| formula | system | method | remark | result |
|---|---|---|---|---|
| RuO4 adsorbed on Al-terminated RuAl(100) precovered with 22.3 Ru per nm² | 1.07 nm² cell | rev-vdW-DF2 | this method missed its lab check on clean surfaces; the program warned about an electronic state; it may split as it lands; the layer is metastable | adsorption energy (negative if bound) -8.45 eV |
| CH2NH adsorbed on TiN(100) exposing both N and Ti atoms | - | RPBE//rev-vdW-DF2 | the same calculation in rev-vdW-DF2 missed its lab check | adsorption energy (negative if bound) -0.47 eV; formation energy (against CH4(g), NH3(g) and H2(g)) 1.98 eV |
| clean GaSb(110) with adsorbed SiCl4 | coverage 0.63 × 10¹⁴ cm⁻², molecular state | r2SCAN+rVV10 | this method missed its lab check | adsorption energy (negative if bound) -0.43 eV |
| BMe3 adsorbed on bare NiSi(010), in the setting Pnma, whose b is the shortest axis | coverage 0.89 × 10¹⁴ cm⁻², molecular state | vdW-DF2 | not checked against measurements; the thin slab distorts; the surface is metastable, as it has a lower form | adsorption energy (negative if bound) -0.34 eV |